Simulation summary

* solid Sn(C6H11)3Cl (C6H11 has SMILES [CH-]1CCCCC1), molecular crystal in the P21/c structure, primitive cell of 4 formula units: rev-vdW-DF2 (remark: the crystal's structure is less sure, from a coarse mesh) D_calc 1.452 g/cm³, unique-axis lattice constant 16.689 Å
* polar orthorhombic (Pca21) HfO2, (111) thin film under -3% biaxial strain: r2SCAN+rVV10 density (ρ) 10.946 g/cm³, effective polar vibrational mode frequency 330 cm^-1
* polar orthorhombic (Pca21) Hf0.5Zr0.5O2 with Ba on 3.12% of the cation sites and compensating vacancies on 1.56% of the O sites, (001) film at -1% biaxial strain, one quasi-random Zr16Hf15BaO63 cell: r2SCAN+rVV10 density (ρ) 8.214 g/cm³, effective polar vibrational mode frequency 312 cm^-1
* Mg and Hf co-doped wurtzite GaN (16.7% and 16.7% of cation sites, respectively), zero external stress, random alloy modelled by one Ga32Mg8Hf8N48 SQS: r2SCAN+rVV10 density (ρ) 6.460 g/cm³, effective polar phonon frequency perpendicular to c 532 cm^-1, effective polar phonon frequency along the c axis 472 cm^-1
* monoclinic (P21/c) ZrO2 with In on 12.5% of the cation sites and Ta on 12.5% of the cation sites, stress-free, one quasi-random Zr24In4Ta4O64 cell: r2SCAN+rVV10 density (ρ) 6.570 g/cm³, effective polar vibrational mode frequency 340 cm^-1
* solid Y(iPr-guan)3, molecular crystal in the P-1 structure, primitive cell of 2 formula units: rev-vdW-DF2 D_calc 1.181 g/cm³, lowest optical phonon frequency at q = 0 26 cm^-1
* solid Gd(C8H17N2)3 (C8H17N2 has SMILES CC[N-]C(C)=NC(C)(C)C), molecular crystal in the P21/c structure, primitive cell of 4 formula units: rev-vdW-DF2 D_calc 1.384 g/cm³, unique-axis lattice constant 19.348 Å
* polar orthorhombic (Pca21) ZrO2 with Ga on 6.25% of the cation sites and compensating vacancies on 1.56% of the O sites, (111) film at -1% biaxial strain, one quasi-random Zr30Ga2O63 cell: r2SCAN+rVV10 (remark: the polar phase is strongly distorted) density (ρ) 6.004 g/cm³, effective polar vibrational mode frequency 259 cm^-1
* Al6Re [Cmcm], randomly placed Re atoms on Al sites, 6.1 per 100 lattice sites, or 7% of the Al sites: DFT (PBEsol) (remark: the perfect host distorts too; many defects may have changed form on relaxing) D_calc 6.24 g/cm³, ΔV/V0 vs. the defect-free crystal with equal site count (uncertainty ≥ 0.5 percentage points) -1.4 %
* t-phase (P42/nmc) ZrO2 with an uncompensated O-vacancy concentration of 1.56% of O sites, lattice-matched to the (111) plane of the polar phase at -2% biaxial strain, in its own lowest-energy orientation, Zr32O63 supercell: r2SCAN+rVV10 density (ρ) 6.122 g/cm³, effective polar vibrational mode frequency 213 cm^-1
* cubic rhodium [Fm-3m], random substitution of rhodium by phosphorus, concentration of 2.9 per 100 host sites: DFT (PBEsol) D_calc 12.5 g/cm³, ΔV/V0 vs. the defect-free crystal with equal site count (uncertainty ≥ 0.5 percentage points) -0.3 %
* monoclinic HfO2, space group P21/c, doped with scandium (6.25% of cation sites) and containing 1.56% compensating oxygen vacancies, film constrained in plane to the (111) net of the polar phase, biaxially strained by +1%, own lowest-energy orientation, alloy modeled by one Hf30Sc2O63 SQS: r2SCAN+rVV10 density (ρ) 10.231 g/cm³, effective polar vibrational mode frequency 344 cm^-1